Simulation summary

1. Si(100)-(2×1), with one H on each dimer atom, reaction Si-H* + Si(OEt)4 → Si-OEt* + SiH(OEt)3 (ligand's swap with surface hydrogen), 1.18 nm² cell: r²SCAN+rVV10 final-state Si–O bond length (new bond) 1.65 Å
2. (101) face of α-cristobalite (SiO2) bearing 4.9 single silanols (≡Si–OH) per square nanometre, reaction O-Si(NMe2)3* + H2O → O-Si(NMe2)2(OH)* + HNMe2 (co-reactant's ligand exchange; following O-H* + Si(NMe2)4 → O-Si(NMe2)3* + HNMe2; the grafted Si is bonded to one O of the surface), periodic cell with a 1.63 nm² cross section: r²SCAN+rVV10 final-state Si–O bond length (new bond) 1.64 Å, final-state H–O bond length (new bond) 0.98 Å
3. Ge(100)-(2×1), with one OH and one H on each dimer, and every OH on the same side of the row, reaction O-H* + SiCl4 → O-SiCl3* + HCl (first ligand exchange), 1.28 nm² cell: r²SCAN+rVV10 bond distance of the new Si-O bond in the product state 1.59 Å
4. a-Si2N2O (1.7 NH2 nm⁻², 3.4 OH nm⁻², 3.4 NH nm⁻²), etch step (*N)(*O)2Si(NH2) + H2O(g) → (*O)2Si(NH2)(OH) + *NH (H2O breaking the Si-N back bond), site: Si, initial bonds: O 1.63 Å, O 1.64 Å, N 1.71 Å, N 1.72 Å, bond broken: 1.72 Å, cell area: 1.18 nm²: r²SCAN+rVV10 (remark: its edge-sharing tetrahedra may be unusually reactive; one patch of a glass that a learned potential made; one site of one small amorphous model; the surface is metastable, as it has a lower form) product Si-O bond length (new bond) 1.67 Å, product N-H bond length (new bond) 1.01 Å
5. bare monoclinic HfO2(-111), reaction SiH(NMe2)3 → SiH(NMe2)2* + NMe2* (dissociative adsorption), 1.31 nm² cell: r²SCAN+rVV10 bond distance of the new Si-O bond in the product state 1.63 Å, bond distance of the new N-Hf bond in the product state 2.10 Å
6. β-phase Si3N4 (0001) surface functionalized with NH2 at 6.0 groups/nm² and NH at 6.0 groups/nm², etch step (*N)2(*NH)SiCl + H2O(g) → (*N)2(*NH)Si(OH) + HCl(g) (H2O replacing Cl), periodic slab with a lateral area of 1.50 nm²: r²SCAN+rVV10 product Si-O bond length (new bond) 1.67 Å